Computed values

compound  space group  system  theory  remark  result
Sn/Rh(111) (single adatom, B step, triangular microfacet)  -  -  transition-state theory on RPBE with PBEsol's prefactor  the same calculation in r2SCAN+rVV10 missed its lab check on barriers; only a scale, as the barrier is under 3 kT  hop frequency per pathway on the terrace at 250 °C 1.2e+11 s⁻¹; hop frequency per pathway on the terrace at 400 °C 2.1e+11 s⁻¹
Sr,Nb-codoped polar orthorhombic ZrO2 (Pca2₁) with 3.12% Sr and 6.25% Nb on the cation sites  -  0 GPa, one Zr29Nb2SrO64 quasirandom supercell, spatially uniform +P to −P switching, tetragonal pathway  LDA  not checked against measurements  total energy change on polarization reversal with the dopant configuration frozen -4.8 meV per formula unit; Ps = ΔP/2 along the c axis 56.6 μC/cm²
diamond cubic Si  No. 227  Li interstitial paired with substitutional Pt, charge 0, spin 1/2, about C1 symmetry, nucleus: Si with 3 Si at 2.35 to 2.38 Å, 1 Pt at 2.36 Å and 1 Li at 2.67 Å, 2.36 Å from the atom with the most spin  HSE06  the ground state is unsure  Voronoi atomic spin population ρ 0.174 electrons; s-orbital spin population in the atom's PAW sphere 0.012 electrons; net p-electron spin within the atom's projector augmented-wave sphere 0.062 electrons; d-orbital spin population in the atom's PAW sphere 0.001 electrons
reaction H2* + O* → OH* + H* on Si-terminated Mo3Si(110) precovered with 14.8 Si per nm²  -  lateral cell area: 1.35 nm²  RPBE//rev-vdW-DF2  the surface itself rearranges; the layer has a lower arrangement that the search missed; the barrier may be too high, as the path starts above the reactants' lowest state; a lower path, on which other bonds change too, may exist  activation energy relative to the separately adsorbed reactants 2.08 eV; reverse reaction barrier with respect to separately adsorbed products 1.84 eV